Within HSE06 (partly with r2SCAN force constants) + T-matrix and Boltzmann transport, tungsten incorporated on the indium sublattice (W_In) in rhombohedral zinc indium gallium oxide (ZnInGaO4) (R3m, #160) (ordered structure, charge state +2, 1 unpaired electron, free-carrier scattering neglected, defect concentration 1 × 10²⁰ cm⁻³) (remark: the same calculation in r2SCAN missed its lab check on dopants that give free carriers; the defect's scattering is probably a little low; leaves out scattering by the defect's spin or reorientation; the change in the bonds probably reaches beyond the atoms calculated; the real, disordered material conducts heat much less well) is found to have an avg. phonon-defect relaxation rate 1/τ_def (f = 0.5 THz) of 0.030 ns⁻¹, an avg. phonon-defect relaxation rate 1/τ_def (f = 1 THz) of 0.50 ns⁻¹, an avg. phonon-defect relaxation rate 1/τ_def (f = 1.5 THz) of 3.6 ns⁻¹, an avg. phonon-defect relaxation rate 1/τ_def (f = 2 THz) of 36 ns⁻¹, an avg. phonon-defect relaxation rate 1/τ_def (f = 3 THz) of 67 ns⁻¹ and an avg. phonon-defect relaxation rate 1/τ_def (f = 4 THz) of 100 ns⁻¹. Within PBEsol (partly with r2SCAN force constants) + T-matrix and Boltzmann transport, Sb on Zn's site in wurtzite ZnO (P63mc) (charge +2, 1 unpaired electron, no free-carrier scattering, 1e20 defects/cm³) (remark: the same calculation in r2SCAN missed its lab check on dopants that give free carriers; the defect's scattering is probably a little low; leaves out scattering by the defect's spin or reorientation) is found to have an avg. phonon-defect relaxation rate 1/τ_def (f = 1.5 THz) of 120 ns⁻¹, an avg. phonon-defect relaxation rate 1/τ_def (f = 2 THz) of 120 ns⁻¹, an avg. phonon-defect relaxation rate 1/τ_def (f = 3 THz) of 71 ns⁻¹ and an avg. phonon-defect relaxation rate 1/τ_def (f = 4 THz) of 57 ns⁻¹. Iridium incorporated on the gallium sublattice (Ir_Ga) in beta-Ga2O3 (C2/m, #12) (octahedral Ga position, charge q = 0, defect density 1e20 cm⁻³) was studied in PBEsol (partly with r2SCAN force constants) + T-matrix and Boltzmann transport (remark: the same calculation in r2SCAN missed its lab check; the longest shear waves are probably too slow), where its avg. phonon-defect relaxation rate 1/τ_def (f = 1 THz) equals 0.43 ns⁻¹. Antimony incorporated on the selenium sublattice (Sb_Se) in zinc selenide (ZnSe) (-1 charge state, 1 × 10²⁰ defects per cm³, excluding phonon scattering by free carriers) was studied in HSE06 (partly with r2SCAN force constants) + T-matrix and Boltzmann transport (remark: the same calculation in r2SCAN missed its lab check on dopants that give free carriers; the defect's scattering is probably a little low; the change in the bonds probably reaches beyond the atoms calculated), where its avg. phonon-defect relaxation rate 1/τ_def (f = 0.5 THz) equals 0.020 ns⁻¹, its avg. phonon-defect relaxation rate 1/τ_def (f = 1 THz) equals 0.57 ns⁻¹, its avg. phonon-defect relaxation rate 1/τ_def (f = 1.5 THz) equals 9.6 ns⁻¹, its avg. phonon-defect relaxation rate 1/τ_def (f = 2 THz) equals 44 ns⁻¹ and its avg. phonon-defect relaxation rate 1/τ_def (f = 3 THz) equals 36 ns⁻¹.